Formula  Space group  Case  Method  Remark  Result
Hf2 Se3 Te1  #156  point defect I_Se (site 2 of 3), 1 out of 12  vdW-DF2  -  electronic density of states near the Fermi level (within about 0.4 eV) 0.249 states/eV per atom
Al1 As1 In2 N2  #6  point defect Pb_Al (site 1 of 2), 1 out of 4  GGA-PBE  -  electronic density of states near the Fermi level (within about 0.4 eV) 0.119 states/eV per atom
LiFeP  P4/nmm  neutral Fe vacancy, 24-atom cell  GGA-PBEsol  -  electronic density of states near the Fermi level (within about 0.4 eV) 0.491 states/eV per atom
C1 Ge1 Si2  #160  point defect P_C, 1 out of 7  AM05  -  electronic density of states near the Fermi level (within about 0.4 eV) 0.226 states/eV per atom
WGe2 (tungsten digermanide)  #139  -  GGA-PBE  -  electronic density of states near the Fermi level (within about 0.4 eV) 0.286 states/eV per atom
Au1 Co2 Sn1  #187  point defect Pd_Au, dopant: Pd, 12.5%  GGA-PBEsol  -  electronic density of states near the Fermi level (within about 0.4 eV) 1.139 states/eV per atom; spin polarisation near the Fermi level -56.07 %; total magnetic moment per cell 18.57 Bohr magnetons; maximum local spin moment 1.195 Bohr magnetons
ZrNb3C4  R-3m  neutral B interstitial, 32-atom cell  optB88-vdW  -  electronic density of states near the Fermi level (within about 0.4 eV) 0.327 states/eV per atom
O4 Ti1 V1  #30  -  WC  -  electronic density of states near the Fermi level (within about 0.4 eV) 0.411 states/eV per atom; spin polarisation near the Fermi level 96.25 %; maximum local spin moment 0.938 Bohr magnetons
Zr2CN  P4/mmm  -  r2SCAN+rVV10  -  electronic density of states near the Fermi level (within about 0.4 eV) 0.245 states/eV per atom
Cd1 La1 Li1 P2  #47  -  GGA-PBEsol  -  electronic density of states near the Fermi level (within about 0.4 eV) 0.291 states/eV per atom; Voigt–Reuss–Hill shear modulus 39.30 GPa; Young's modulus (Voigt–Reuss–Hill average) 99.39 GPa; Poisson's ratio (Voigt–Reuss–Hill average) 0.265
Se8 Sn3 Ta1  #10  neutral point defect Ta_Sn (site 1 of 2), supercell of 24 atoms  PBE+D3(BJ)  -  electronic density of states near the Fermi level (within about 0.4 eV) 0.316 states/eV per atom
WMoPt2  Pmm2  Pb substituting for Mo, 1 in 8  r2SCAN+rVV10  -  electronic density of states near the Fermi level (within about 0.4 eV) 0.584 states/eV per atom
Mg4 P2 Se1  #123  point defect Sb_Se, 1 out of 4  GGA-PBE  -  electronic density of states near the Fermi level (within about 0.4 eV) 0.491 states/eV per atom
L12 LaPd3  -  -  GGA-PBEsol  doubtful  electronic density of states near the Fermi level (within about 0.4 eV) 0.244 states/eV per atom
Si2 Sn1  #156  neutral point defect Si_Sn (site 2 of 4), supercell of 36 atoms  r²SCAN  -  electronic density of states near the Fermi level (within about 0.4 eV) 0.063 states/eV per atom
NiSi2 (nickel disilicide)  #225  point defect Bi_Si, dopant: Bi, 12.5%  LAK  -  electronic density of states near the Fermi level (within about 0.4 eV) 0.340 states/eV per atom
Ge11 Sn5  #25  neutral point defect V_Ge (site 4 of 7), supercell of 32 atoms  GGA-PBE  -  electronic density of states near the Fermi level (within about 0.4 eV) 0.211 states/eV per atom
Zr2Si (dizirconium silicide)  #140  point defect Zn_Si, 1 out of 8  GGA-PBE  -  electronic density of states near the Fermi level (within about 0.4 eV) 0.664 states/eV per atom
Hf1 Si4 Ti1  #11  -  GGA-PBE  -  electronic density of states near the Fermi level (within about 0.4 eV) 0.270 states/eV per atom
YAl2 (yttrium dialuminide)  #227  point defect Ge_Al, 1 out of 16  LDA  -  electronic density of states near the Fermi level (within about 0.4 eV) 0.469 states/eV per atom
Mo3 Re1 S6 Se2  #8  -  PBE+D3(BJ)  -  electronic density of states near the Fermi level (within about 0.4 eV) 0.231 states/eV per atom
Ge9 Sn1  #8  point defect Si_Ge (site 5 of 9), 1 out of 27  GGA-PBEsol  -  electronic density of states near the Fermi level (within about 0.4 eV) 0.063 states/eV per atom
ZrNi4As2  P42/mnm  Al substituting for Ni, 6.25% Al  BLYP  -  electronic density of states near the Fermi level (within about 0.4 eV) 0.658 states/eV per atom
Ga1 In2 S3 Se1  #156  point defect Cd_In (6-fold site), 1 out of 8  LDA  -  electronic density of states near the Fermi level (within about 0.4 eV) 0.329 states/eV per atom